Simulation summary

r²SCAN predicts that the (100) face of BaRhGe3 (barium rhodium germanide) [I4mm, tetragonal] (6.8 Å thick layer) has a surface energy per unit area of 0.82 J m⁻².